Compound  Symmetry  System  Method  Remark  Result
WNb$_{2}$CN$_{2}$  P$\bar{6}$m2  S$_{N}$, 1 of 8 replaced  PET-MAD-S 1.6 (machine-learned potential)  -  substitutional energy 1.97 eV
Au2Al  Pnma  (001) surface, 17.7 Å film  HSE06 hybrid DFT  -  WF 4.92 eV
clinopyroxene MnGeO$_{3}$  -  (001) surface, film thickness 5.2 Å  r2SCAN meta-GGA  not the ground state  surface energy γ 0.99 J/m2
SnGe$_{11}$  Pm  v$_{Ge}^{×}$ (site 5 of 11), periodic cell with 24 atoms  r2SCAN meta-GGA  -  average outward relaxation of the first-neighbor shell around the defect -0.053 Å; max. displacement of host atoms 0.351 Å
Ga$_{3}$Pd$_{2}$Ca$_{3}$Ge  P$\bar{6}$2m  -  r2SCAN meta-GGA  -  cell volume per atom 20.4 Å^3/atom
Au5Cu3Sn8  P3m1  neutral N interstitial, 48-atom cell  r2SCAN meta-GGA  -  max. displacement of host atoms 0.529 Å
Sn$_{4}$In$_{3}$AgBa$_{2}$  P$\bar{4}$m2  -  BEEF-vdW  -  D(E) averaged from about 0.4 eV below to about 0.4 eV above E$_{F}$ 0.391 states/eV per atom
Pb$_{2}$SrO$_{2}$Cl$_{2}$  C2/m  v$_{Sr}^{×}$, 28-atom supercell, referenced to the pure elements  rVV10  -  E$_{form}$ 7.92 eV
SnZrS$_{4}$  Imma  -  rSCAN  -  directionally averaged hole effective mass (harmonic mean) 0.725 m_e
AgSrP  P6$_{3}$/mmc  As$_{P}$, 1 of 8 replaced  vdW-DF-cx  -  computed E$_{LUMO}$ − E$_{HOMO}$ 0.067 eV
ordered In$_{0.4}$Al$_{0.6}$P$_{0.2}$Sb$_{0.8}$  Imm2  Sn$_{Sb}$ (site 2 of 4), 1 of 20 replaced  DD-RSH-CAM  doubtful  cell spin magnetic moment 1 μB
Nb$_{2}$Cs$_{5}$S$_{4}$Cl$_{9}$  Immm  vanadium-on-niobium substitution, 1 of 4 replaced  HSE06 hybrid DFT  -  computed largest energy gap near the Fermi level 2.587 eV; computed E$_{LUMO}$ − E$_{HOMO}$ 2.587 eV